PBEsol on HSE06 geometries gives a lattice vacancy adjacent to a substitutional indium atom (v_{Ge}–In_{Ge}) in Ge-I (at the measured lattice, charge -2, spin 1/2, about C2h symmetry, nucleus: Ge with 3 Ge at 2.45 to 2.50 Å and 1 In at 2.86 Å, with the most spin, mean of 4 alike) (remark: probably depends on the cell's size; sensitive to the k-mesh; the isotropic part lacks core polarization) an a_iso(⁷³Ge) of -39.8 MHz and an anisotropic ⁷³Ge hyperfine coupling constant b (A∥ = a + 2b) of -3.54 MHz.
DD-PBE0 on HSE06 geometries predicts that an yttrium dopant on a germanium site (Y_{Ge}) in rutile GeO2 (charge +1, spin 1, about C2v symmetry, nucleus: Ge with 6 O at 1.79 to 1.94 Å, 1.94 Å from the atom with the most spin, mean of 2 alike) (remark: the isotropic part lacks core polarization) has an a_iso(⁷³Ge) of 3.71 MHz and an anisotropic ⁷³Ge hyperfine coupling constant b (A∥ = a + 2b) of 0.11 MHz.